Computed values

When H_i defect in amorphous In-Al-Zn oxide, cation ratio In:Al:Zn = 3:1:2 (154-atom sample no. 1, Fermi level at the conduction band minimum, against ½H2) is calculated with DD-PBE0 (remark: a learned potential made the glass; not checked against measurements), the ΔEf of the most stable configuration among the sites, q = +1 is -0.70 eV and the energy of formation at the most favourable site (charge -1, only the hydride included at -1) is 0.26 eV. When interstitial H in amorphous In-Ga oxide (In:Ga = 1:1) (180-atom sample no. 8, Fermi level at the conduction band minimum, against ½H2) is calculated with HISS (remark: a learned potential made the glass; not checked against measurements), the energy of formation at the most favourable site (charge -1, only the hydride included at -1) is 0.70 eV. We ran HISS on interstitial H in amorphous In2O3 (in cells of 150 atoms) (150-atom sample no. 5, Fermi level at the conduction band minimum, against ½H2) (remark: a learned potential made the glass; not checked against measurements) and found that its ΔEf of the most stable configuration among the sites, q = +1 is -1.20 eV, its energy of formation at the most favourable site (charge -1, only the hydride included at -1) is 1.09 eV and its E_form at the most stable site (OH beside 2 trapped e⁻, q = -1) is 0.78 eV. We ran HSE06 hybrid DFT on H_i defect in amorphous In-Sn-Zn oxide, cation ratio In:Sn:Zn = 4:1:1 (150-atom sample no. 1, Fermi level at the conduction band minimum, against ½H2) (remark: a learned potential made the glass; not checked against measurements) and found that its ΔEf of the most stable configuration among the sites, q = +1 is -1.43 eV and its energy of formation at the most favourable site (charge -1, only the hydride included at -1) is 0.97 eV. When H at an interstitial site in amorphous In-Ge oxide (In:Ge = 5:1 at. ratio) (155-atom sample no. 4, Fermi level at the conduction band minimum, against ½H2) is calculated with DD-PBE0 (remark: a learned potential made the glass; not checked against measurements), the ΔEf of the most stable configuration among the sites, q = +1 is -1.07 eV and the energy of formation at the most favourable site (charge -1, only the hydride included at -1) is 0.44 eV. When the H_i defect in amorphous In-Ga-Sn-Zn oxide (In:Ga:Sn:Zn = 2:1:1:2) (145-atom sample no. 6, Fermi level at the conduction band minimum, against ½H2) is calculated with HSE06 hybrid DFT (remark: a learned potential made the glass; not checked against measurements), the ΔEf of the most stable configuration among the sites, q = +1 is -1.52 eV and the energy of formation at the most favourable site (charge -1, only the hydride included at -1) is 0.88 eV. When H_i defect in amorphous In-Ga-Sn oxide, cation ratio In:Ga:Sn = 4:1:1 (mean over samples, Fermi level at the conduction band minimum, against ½H2) is calculated with DD-PBE0 (remark: a learned potential made the glass; not checked against measurements), the ΔEf of the most stable configuration among the sites, q = +1 is -1.27 eV and the energy of formation at the most favourable site (charge -1, only the hydride included at -1) is 0.76 eV. We ran r2SCAN meta-GGA on interstitial H in amorphous In-Sn-Zn oxide (In:Sn:Zn = 1:1:1) (150-atom sample no. 1, Fermi level at the conduction band minimum, against ½H2) (remark: a learned potential made the glass; not checked against measurements) and found that its ΔEf of the most stable configuration among the sites, q = +1 is -1.74 eV and its energy of formation at the most favourable site (charge -1, only the hydride included at -1) is 1.21 eV.